{"compound": "ε-Ni3N(11-21)/fcc Cu(110), lattice match 3", "method": "r2SCAN+rVV10", "work of separation [J/m²]": 3.38, "shortest distance across [Å]": 1.97, "contact potential [eV]": 0.581}
{"compound": "hexagonal V2AlC(0001)/cubic ZrC(100), lattice match 2", "method": "r2SCAN+rVV10", "work of separation [J/m²]": 3.80, "shortest distance across [Å]": 2.06, "contact potential [eV]": 0.759}
{"compound": "cubic ZrN(100)/A-Nd2O3(0001)", "method": "r2SCAN+rVV10", "remark": "this method failed a lab check: work of separation", "work of separation [J/m²]": 1.76}
{"compound": "B2 TlCl(110)/zircon-type HfSiO4(101)", "method": "r2SCAN+rVV10", "work of separation [J/m²]": 1.20, "shortest distance across [Å]": 2.48, "interface dipole [eV]": 0.0343}
{"compound": "cubic ZnGa2O4(110)/cubic GaAs(110)", "method": "r2SCAN+rVV10", "work of separation [J/m²]": 1.19, "shortest distance across [Å]": 1.94, "interface dipole [eV]": 0.139}
{"compound": "cubic Ir(110)/SiC(110) [F-43m]", "method": "r2SCAN+rVV10", "remark": "this method failed a lab check: work of separation", "work of separation [J/m²]": 4.25}
{"compound": "tetragonal AlInAs2(100) [zincblende (110)]/hexagonal MoSe2(0001), lattice match 2", "method": "r2SCAN+rVV10", "work of separation [J/m²]": 0.275, "shortest distance across [Å]": 3.44, "interface dipole [eV]": 0.00367}
{"compound": "rhombohedral Ba3As2O8(0001)/rhombohedral Bi2Te3(0001)", "method": "r2SCAN+rVV10", "work of separation [J/m²]": 0.238, "shortest distance across [Å]": 3.53, "interface dipole [eV]": -0.442}
{"compound": "P63/mmc Hf(0001) on Fm-3m BaS(100), fit 2", "method": "r2SCAN+rVV10", "remark": "this method failed a lab check: work of separation", "work of separation [J/m²]": 1.11}
{"compound": "A15 W(110)/tetragonal CdZnTe2(112) [zincblende (110)]", "method": "r2SCAN+rVV10", "remark": "this method failed a lab check: work of separation", "work of separation [J/m²]": 2.18}
{"compound": "TiO2(101) [I41/amd]/tetragonal BaWO4(101)", "method": "r2SCAN+rVV10", "work of separation [J/m²]": 0.855, "shortest distance across [Å]": 2.20, "interface dipole [eV]": 2.74}
{"compound": "cubic NiAl(110)/tetragonal Bi2O2Se(103)", "method": "r2SCAN+rVV10", "remark": "this method failed a lab check: work of separation", "work of separation [J/m²]": 1.17}
{"compound": "face-centered cubic Pt(111)/α-SeO2(100)", "method": "r2SCAN+rVV10", "remark": "this method failed a lab check: work of separation", "work of separation [J/m²]": 0.459}
{"compound": "orthorhombic SiS2(010)/t-HfO2(001)", "method": "r2SCAN+rVV10", "work of separation [J/m²]": 0.195, "shortest distance across [Å]": 3.14, "interface dipole [eV]": -0.181}
{"compound": "trigonal Te(10-10)/tetragonal SnO2(101)", "method": "r2SCAN+rVV10", "work of separation [J/m²]": 0.476, "shortest distance across [Å]": 2.14, "interface dipole [eV]": -1.07}
{"compound": "Im-3m Li(100) on Fm-3m LuS(100)", "method": "r2SCAN+rVV10", "work of separation [J/m²]": 0.884, "shortest distance across [Å]": 2.31, "contact potential [eV]": 0.652}